DFT results

DD-RSH-CAM predicts that a manganese-for-magnesium substitution in MgSe8Zn7 [F-43m] (ordered alloy) has a shortest Mn–Se bond length, q = 0 of 2.53 angstrom and an off-center distance of the Mn dopant, charge state 0 of 0.00 angstrom.